Ca4Sb3 [#55]
functional: r2SCAN+rVV10
enthalpy of formation: -1.2 eV per atom